Calculated properties

| Crystal | Symmetry | Functional | Result |
|---|---|---|---|
| monoclinic CaPdAu11 | C2/m | r2SCAN meta-GGA | quadrupole coupling size (Pd) 73.8 MHz; highest NQR line (Pd) 19.6 MHz |
| tetragonal VCuZn6 | P4/mmm | r2SCAN meta-GGA | quadrupole coupling size (Cu) 3.33 MHz; highest NQR line (Cu) 1.68 MHz |